{"formula": "rhombohedral Co9Ta2Zr", "sg": "R-3m", "xc": "r2SCAN", "quadrupole coupling size (Ta) [MHz]": 1085, "highest NQR line (Ta) [MHz]": 232}
{"formula": "FrCuCm2S4", "sg": "Cmcm", "xc": "r2SCAN+rVV10", "electron mass (along a) [m_e]": 0.37, "electron mass (along b) [m_e]": 1.2, "electron mass (along c) [m_e]": 2.1}
{"formula": "orthorhombic RhWNb14", "sg": "Cmmm", "xc": "r2SCAN", "nearest neighbours (Nb–W) [Å]": 2.75, "nearest neighbours (Nb–Rh) [Å]": 2.77, "nearest neighbours (Nb–Nb) [Å]": 2.80}
{"formula": "rhombohedral AuK2Cs3As2", "sg": "R-3m", "xc": "r2SCAN+rVV10", "energy of formation [eV per atom]": -0.57}
{"formula": "monoclinic PbLiCsS2", "sg": "C2/m", "xc": "r2SCAN+rVV10 shifted to the HSE06 gap", "refractive index at 589 nm (at 34° from c)": 2.31, "refractive index at 589 nm (along b)": 2.37, "refractive index at 589 nm (at 34° from a)": 2.39}
{"formula": "rhombohedral MgY2GeO6", "sg": "R-3", "xc": "r2SCAN", "field gradient Vzz (Ge) [×10²¹ V/m²]": 0.38, "field gradient's asymmetry (Ge)": 0.00, "quadrupole coupling size (Ge) [MHz]": 1.80, "highest NQR line (Ge) [MHz]": 0.300, "field gradient Vzz (O) [×10²¹ V/m²]": 4.78, "field gradient's asymmetry (O)": 0.60}
{"formula": "cubic Tl2NaAsF6", "sg": "Fm-3m", "xc": "r2SCAN", "electron density of states mass [m_e]": 6.5, "effective density of conduction states at 300 K [per cm³]": 4.2e+20, "distance to the next conduction band [eV]": 0.39, "hole mass [m_e]": 9.9, "hole density of states mass [m_e]": 22, "effective density of valence states at 300 K [per cm³]": 2.7e+21}
{"formula": "orthorhombic AgYBaSeS2", "sg": "Cmcm", "xc": "r2SCAN+rVV10", "quadrupole coupling size (S) [MHz]": 8.38, "highest NQR line (S) [MHz]": 4.25}